Simulation summary

* La3AlVS7 in P63: r2SCAN ab-plane hole mass 17 m₀, m_h* (∥ c) 1.1 m₀
* CeYBr3 in C2/m: r²SCAN+rVV10 magnetization M 0.0 μB per atom
* Sc5Pd9Si7 in P-6: r2SCAN CIELAB lightness L* 78, CIE a* 0.00, b* (CIELAB color) 6, C* (CIELAB color) 6
* Pd5CuSn2 in Pbam: r2SCAN shortest Pd–Cu distance 2.67 Å, shortest Pd–Sn distance 2.74 Å
* V2CuAl in I4/mmm: r2SCAN ε_1 at 633 nm 16, imaginary dielectric function ε_2(633 nm) 26
* C10H10FNO3S in P-1: r²SCAN+rVV10 effective mass of holes in a direction inclined at 17° to [11−1] 3.9 m₀, effective mass of holes in a direction inclined at 17° to [1−10] 13 m₀, effective mass of holes in a direction inclined at 17° to [101] 18 m₀
* La10S19 in P42/n: r2SCAN shear modulus of elasticity 39.9 GPa, E 102 GPa, lateral contraction ratio ν 0.28, density 4.82 g/cm^3, modulus of hydrostatic compression 75.4 GPa, A^U 0.06
* Sr4ZnGa in P4/mmm: r²SCAN+rVV10 D(E_F) 0.61 per eV per atom
* CaLa6Y in P4/mmm: r2SCAN bulk modulus 24 GPa
* PuClF2 in Cmcm: r²SCAN+U convex hull distance ΔE_hull 9 meV/atom, density 7.48 g/cm^3
* Pd6GaSn2 in P-62m: r2SCAN average volume per atom 16 Å^3/atom
* Sc2Ru4GaAl in P4/mmm: r2SCAN (remark: metallic, and in good metals electrons carry most of the heat) Pugh's ductility index (B/G) 2.45, longitudinal sound velocity 5.80 km/s, sound velocity v_T (shear mode) 2.98 km/s, mean sound velocity v_m 3.34 km/s, Debye temp. 405 K, amorphous limit of the lattice thermal conductivity 1.1 W m-1 K-1